Computed values

formula, symmetry, functional, bulk modulus B_0 [GPa]
CaY4Ag5, P4/mmm, r2SCAN, 63